- 3C-SiC [F-43m], Sr on Si's site, charge +2, 2 unpaired electrons: r²SCAN on-site force constant of Sr (softest direction) 11.7 eV/Å², on-site force constant of Sr (intermediate direction) 11.7 eV/Å², on-site force constant of Sr (stiffest direction) 12.5 eV/Å²